Simulation summary

With HSE06, we obtain for N_i–Si_Ga in α-gallium(III) nitride (energetically preferred configuration in each charge state) (remark: not checked against measurements) a lowest principal value of the defect elastic dipole, q = +1, Fermi energy at the valence-band maximum (expansion positive) of 4.3 eV, an intermediate principal value of the elastic dipole tensor (positive = expansive) for charge state +1, Fermi level at the VBM of 6.6 eV and a highest elastic dipole principal value for the defect with charge +1, Fermi level at the top of the valence band (expansion positive) of 15.9 eV.
Calculations on Sc_Hf–Sc_Hf in monoclinic hafnium dioxide (energetically preferred configuration in each charge state) with DD-r²SCAN (remark: the pair may not be bound; not checked against measurements) yield a lowest principal value of the defect elastic dipole, q = -2, Fermi energy at the valence-band maximum (expansion positive) of -1.6 eV, an intermediate principal value of the elastic dipole tensor (positive = expansive) for charge state -2, Fermi level at the VBM of 0.4 eV and a highest elastic dipole principal value for the defect with charge -2, Fermi level at the top of the valence band (expansion positive) of 8.8 eV.
With HSE06, we obtain for N on O's site next to interstitial Li in alpha-quartz SiO2 [P3221] (in its lowest form at each charge) (remark: the supercell may bias an open shell's anisotropy; not checked against measurements) a lowest principal value of the defect elastic dipole, q = +1, Fermi energy at the valence-band maximum (expansion positive) of -0.5 eV, an intermediate principal value of the elastic dipole tensor (positive = expansive) for charge state +1, Fermi level at the VBM of 2.1 eV and a highest elastic dipole principal value for the defect with charge +1, Fermi level at the top of the valence band (expansion positive) of 3.0 eV.
Calculations on C on O's site next to Cl on O's site in alpha-Al2O3 [R-3c] (in its lowest form at each charge) with r2SCAN (remark: not checked against measurements) yield a lowest principal value of the defect elastic dipole, q = +1, Fermi energy at the valence-band maximum (expansion positive) of 14.6 eV, an intermediate principal value of the elastic dipole tensor (positive = expansive) for charge state +1, Fermi level at the VBM of 25.0 eV and a highest elastic dipole principal value for the defect with charge +1, Fermi level at the top of the valence band (expansion positive) of 39.0 eV.